According to HISS, a Si vacancy defect near the (111) Si/SiO₂ interface (3.8 Å into Si from interface 2, 4-fold Si-coordinated site) (remark: one site in one model; shallow levels aren't counted; the defect moves or rebonds away from this site; a nearby site is lower; a lower state of another sort isn't counted; includes a wider rearrangement of the stack) has a stable charge with the Fermi level at the VBM of Si of 2 e and a stable charge with the Fermi level at the CBM of Si of 0.00 e.